Simulation summary

| Formula | Space group | Case | Method | Remark | Result |
|---|---|---|---|---|---|
| ZrCrP | Pnma, No. 62 | - | HISS | - | magnetic moment 0.00 μB per atom |
| K2NiF4-type Ca2GeO4 | - | biaxially strained by -1.5% in the (001) plane | B1WC | - | theoretical band gap 5.03 eV |
| ScPtAg2 | P4/mmm, No. 123 | - | HSE06 | without LO-TO splitting | highest zone-center phonon 197 cm⁻¹ |
| UPtSn | P-62m, No. 189 | uniaxial strain ∥ [1-100]: +1.5% | HSE06 | - | theoretical band gap 0.00 eV |
| TaZr2C | Cmmm | on the lattice of TaTi2C | r²SCAN | - | density of states within about 0.2 eV of the Fermi level 0.512 states/eV per atom; mean Fermi velocity 4.651 10⁵ m/s |
| Zn3MgO | Pm-3m | - | PBEsol | without LO-TO splitting | highest zone-center phonon 276 cm⁻¹ |
| Zr2FeAs2 | P6_3/mmc, No. 194 | - | r²SCAN | - | density of states within about 0.2 eV of the Fermi level 0.451 states/eV per atom |
| Ba2Ir2Al7Ga | P2/m, No. 10 | - | MACE-MPA-0 (machine-learned potential) | without LO-TO splitting | highest zone-center phonon 429 cm⁻¹ |